Simulation summary

Formula & Functional & Result \\
\hline
reaction in which Ga(CH₃) inserts into the bond between H₃Si and SiH₃ & CCSD(T) at the basis limit & insertion activation energy ΔE‡ 95.20 kJ/mol; reaction energy E_rxn -80.48 kJ/mol; S–T gap of the attacking species 222.51 kJ/mol \\
reaction in which SnHF inserts into the bond between H₃Si and PH₂ & ωB97M-V (PySCF) & insertion activation energy ΔE‡ 99.99 kJ/mol \\
reaction in which GeH(OH) inserts into the bond between H₃Si and SiH₃ & r²SCAN (Psi4) & insertion activation energy ΔE‡ 33.29 kJ/mol \\
the insertion of Sb(NH2) into H3Si-SiH2CH3 & CCSD(T) at the basis limit & insertion activation energy ΔE‡ -1.74 kJ/mol; reaction energy E_rxn -184.86 kJ/mol \\
reaction in which GeClBr inserts into the bond between H₃C and SiH₃ & CCSD(T) at the basis limit & insertion activation energy ΔE‡ 162.04 kJ/mol; reaction energy E_rxn -56.13 kJ/mol; S–T gap of the attacking species 258.27 kJ/mol \\
SiH₂ + Cl₃Si–Cl insertion reaction & CCSD(T) at the basis limit & insertion activation energy ΔE‡ 1.43 kJ/mol; reaction energy E_rxn -220.13 kJ/mol \\
reaction in which SiHBr inserts into the bond between H₃Si and SiH₃ & CCSD(T) at the basis limit & insertion activation energy ΔE‡ 21.65 kJ/mol; reaction energy E_rxn -189.07 kJ/mol; S–T gap of the attacking species 141.75 kJ/mol \\
BF + H₃Si–Cl insertion reaction & CCSD(T) (PySCF, basis: cc-pV(T+d)Z) & insertion activation energy ΔE‡ 63.17 kJ/mol \\
reaction in which SiFCl inserts into the bond between H₃Si and NH₂ & CCSD(T) at the basis limit & insertion activation energy ΔE‡ 15.13 kJ/mol; reaction energy E_rxn -163.27 kJ/mol \\
reaction in which SiH₂ inserts into the bond between H₃C and SnH₃ & ωB97M-V (Psi4, basis: jun-cc-pV(Q+d)Z) & insertion activation energy ΔE‡ 17.46 kJ/mol \\
reaction in which SiH₂ inserts into the bond between H₃C and SiH₃ & CCSD(T) at the basis limit & insertion activation energy ΔE‡ 48.15 kJ/mol; reaction energy E_rxn -220.13 kJ/mol; S–T gap of the attacking species 92.14 kJ/mol \\
reaction in which AlF inserts into the bond between H₃Si and SnH₃ & CCSD(T) at the basis limit & insertion activation energy ΔE‡ 102.12 kJ/mol; reaction energy E_rxn -66.81 kJ/mol \\